DFT results

monoclinic gallium(III) oxide, tellurium substituting for oxygen (Te$_\text{O}$), charge +1, spin 1/2, on the O site with 3 Ga at a mean 1.91 Å, about Cs symmetry, nucleus: O with 3 Ga at 1.87 to 1.97 Å, 2.74 Å from the atom with the most spin, mean of 2 alike / HSE06 (remark: this charge is never the stable one) / ¹⁷O isotropic hyperfine coupling constant: -51.8 MHz / anisotropic ¹⁷O hyperfine coupling constant b (A∥ = a + 2b): -15.6 MHz / nuclear quadrupole coupling constant of ¹⁷O: 4.92 MHz / nuclear quadrupole coupling asymmetry η: 0.47 / atomic spin population (Voronoi partitioning): 0.099 electrons / s-orbital spin population in the atom's PAW sphere: 0.006 electrons
m-zirconium dioxide, pair made of the oxygen vacancy and strontium substituting for zirconium (V$_\text{O}$–Sr$_\text{Zr}$), charge +1, spin 1/2, on the O site with 3 Zr at a mean 2.09 Å, about C1 symmetry, nucleus: O with 3 Zr at 2.04 to 2.11 Å, 2.7 Å from the atom with the most spin / PBEsol on HSE06 geometries (remark: this charge is never the stable one) / ¹⁷O isotropic hyperfine coupling constant: -3.03 MHz / anisotropic ¹⁷O hyperfine coupling constant b (A∥ = a + 2b): -5.47 MHz / nuclear quadrupole coupling constant of ¹⁷O: -0.64 MHz / atomic spin population (Voronoi partitioning): 0.033 electrons
monoclinic hafnia, pair made of a hydrogen interstitial defect and scandium substituting for hafnium (H$_\text{i}$–Sc$_\text{Hf}$), charge +1, spin 1/2, about C1 symmetry, nucleus: O with 3 Hf at 2.02 to 2.21 Å, 2.74 Å from the atom with the most spin / PBEsol on HSE06 geometries / ¹⁷O isotropic hyperfine coupling constant: -6.31 MHz / anisotropic ¹⁷O hyperfine coupling constant b (A∥ = a + 2b): -11.8 MHz / nuclear quadrupole coupling constant of ¹⁷O: -0.94 MHz / atomic spin population (Voronoi partitioning): 0.075 electrons
antiferrodistortive STO, cadmium substituting for titanium (Cd$_\text{Ti}$), charge -1, spin 1/2, about C1 symmetry, nucleus: O with 2 Ti at 2.02 to 2.09 Å, 1 O at 2.24 Å and 2 Sr at 2.64 to 2.80 Å, with the most spin / r2SCAN on HSE06 geometries (remark: this charge is never the stable one; some of the distortion may be the host's own; in a test radical the isotropic part was over 25% off the all-electron value) / ¹⁷O isotropic hyperfine coupling constant: -75.5 MHz / anisotropic ¹⁷O hyperfine coupling constant b (A∥ = a + 2b): -71.1 MHz
ordered Hf$_{0.5}$Zr$_{0.5}$O$_{2}$ in Pc, no. 7, yttrium substituting for hafnium (Y$_\text{Hf}$), polar orthorhombic phase, Hf and Zr in alternate (001) planes, charge 0, spin 1/2, about C1 symmetry, nucleus: O with 1 Hf at 2.02 Å, 1 Zr at 2.14 Å and 1 Y at 2.43 Å, 2.36 Å from the atom with the most spin / DD-PBE0 on HSE06 geometries (remark: a lower, rearranged state exists; the defect's images may have set the spin's place) / ¹⁷O isotropic hyperfine coupling constant: -35.4 MHz / anisotropic ¹⁷O hyperfine coupling constant b (A∥ = a + 2b): -53.4 MHz / nuclear quadrupole coupling constant of ¹⁷O: -5.40 MHz / atomic spin population (Voronoi partitioning): 0.332 electrons
hafnium orthosilicate (HfSiO$_{4}$) in I4$_{1}$/amd, no. 141, pair made of titanium substituting for hafnium and phosphorus substituting for silicon (Ti$_\text{Hf}$–P$_\text{Si}$), charge -1, spin 1, about Cs symmetry, nucleus: O with 1 Si at 1.61 Å, 1 Hf at 2.13 Å and 1 Ti at 2.22 Å, 2.22 Å from the atom with the most spin / HSE06 / ¹⁷O isotropic hyperfine coupling constant: 3.41 MHz / anisotropic ¹⁷O hyperfine coupling constant b (A∥ = a + 2b): 0.23 MHz / nuclear quadrupole coupling constant of ¹⁷O: -2.99 MHz / nuclear quadrupole coupling asymmetry η: 0.68 / atomic spin population (Voronoi partitioning): 0.031 electrons / s-orbital spin population in the atom's PAW sphere: -0.001 electrons
theta-Al2O3 in C2/m, N on O's site next to a vacancy of O, charge 0, spin 1/2, on the O site with 3 Al at a mean 1.83 Å and the O site with 4 Al at a mean 1.93 Å, about Cs symmetry, nucleus: O with 3 Al at 1.76 to 1.88 Å, 3.19 Å from the atom with the most spin, mean of 2 alike / PBEsol on HSE06 geometries (remark: this charge is never the stable one) / ¹⁷O isotropic hyperfine coupling constant: -12.8 MHz / anisotropic ¹⁷O hyperfine coupling constant b (A∥ = a + 2b): -2.44 MHz / nuclear quadrupole coupling constant of ¹⁷O: 2.57 MHz / atomic spin population (Voronoi partitioning): 0.030 electrons
quartz-type germania, pair made of the oxygen vacancy and aluminum substituting for germanium (V$_\text{O}$–Al$_\text{Ge}$), charge 0, spin 1/2, about C1 symmetry, nucleus: O with 2 Ge at 1.74 Å, 4.43 Å from the atom with the most spin / r2SCAN on HSE06 geometries (remark: in a test radical the isotropic part was over 25% off the all-electron value) / ¹⁷O isotropic hyperfine coupling constant: -9.24 MHz / anisotropic ¹⁷O hyperfine coupling constant b (A∥ = a + 2b): -1.18 MHz
cubic yttria, pair made of silicon substituting for yttrium and aluminum substituting for yttrium (Si$_\text{Y}$–Al$_\text{Y}$), charge 0, spin 1/2, on the Y site with 6 O at a mean 2.28 Å and the Y site with 6 O at a mean 2.28 Å, about C1 symmetry, nucleus: O with 4 Y at 2.23 to 2.29 Å, 4.26 Å from the atom with the most spin / HSE06 (remark: this charge is never the stable one) / ¹⁷O isotropic hyperfine coupling constant: -17.2 MHz / anisotropic ¹⁷O hyperfine coupling constant b (A∥ = a + 2b): -3.36 MHz / nuclear quadrupole coupling constant of ¹⁷O: -1.02 MHz / nuclear quadrupole coupling asymmetry η: 0.19 / atomic spin population (Voronoi partitioning): 0.066 electrons / s-orbital spin population in the atom's PAW sphere: 0.002 electrons